Calculations on monoclinic SbSe2 (C2/m) (+2% (001) biaxial strain) with rVV10 (remark: doubtful) yield a m_e* of 0.14 m_e.
Calculations on trigonal ScGaAlN3 (P3m1) (under +3.6% shear between [0001] and [11-20]) with GGA-PBEsol yield a low-frequency dielectric constant of 42.5.
With PET-OMAD-S (machine-learned potential), we obtain for trigonal Ge3Si2C (P3m1) (-2% (10-10) biaxial strain) a volume per atom of 17.5 Å^3/atom.
With GGA-PBEsol, we obtain for hexagonal zirconium ruthenium phosphide (+0.5% (11-20) biaxial strain) a computed band-gap energy of 0.00 eV. As measured, unstrained ZrRuP (hexagonal ZrRuSi type (ordered Fe2P), P-62m) has a band gap of 0 eV (a metal, no gap).
Calculations on triclinic ordered FeCoSi0.25Ge0.75 (P-1) with HSE12s (remark: doubtful: the cells may be in different spin or electronic states, so their differences needn't come from the stated change) yield a DOS within ~0.4 eV of E_F of 0.232 states/eV per atom and a spin polarization P close to the Fermi level of -11.41 %.
With r2SCAN meta-GGA, we obtain for orthorhombic Cr4Cu2CN (Pmm2) (under uniaxial strain of +0.75% in the [001] direction) (remark: doubtful) a magnetic moment of 0.11 μ_B/atom.
Calculations on C11H6ClO3P (P-1) (at 4.5 GPa) with r2SCAN+rVV10 yield a computed lowest direct bandgap of 2.421 eV.
With EAM (force field), we obtain for tetragonal Ti4CoCu3 (I4mm) a compression modulus of 112 GPa.
Calculations on rhombohedral LuSbO3 (R3m) with PBEsol+D3(BJ) yield a formation energy from the elements of -2.49 eV atom⁻¹.
With r2SCAN meta-GGA, we obtain for YPt5As (P4/mmm) a volume per atom of 17.1 Å^3/atom.
Calculations on Rh4NiPtAl6 (C2/m) with GGA-PBEsol yield a formation energy from the elements of -0.98 eV atom⁻¹.
With PBEsol+SOC, we obtain for rhombohedral MnPtS2 (R-3m) a magnetic moment of 0.47 μ_B/atom.
With MS1, we obtain for rhombohedral Co3PtCu3 (R3m) (remark: doubtful: it includes the strain energy of another functional's geometry) a formation energy from the elements of 0.02 eV atom⁻¹.
Calculations on tetragonal Mg4Ta2Pd3Ir3 (P4/mmm) with PBEsol+DMFT yield a maximum dynamically screened moment of a d shell in the paramagnetic state of 0.015 μ_B, a largest instantaneous d-shell magnetic moment of 0.688 μ_B and an effective mass enhancement of 1.002.
Calculations on PbMnWO6 (P312) (spins parallel) with GGA-PBEsol yield a computed band-gap energy of 1.01 eV.
With r2SCAN+rVV10, we obtain for La3Ni2O7 (I4/mmm) a formation energy from the elements of -2.83 eV atom⁻¹.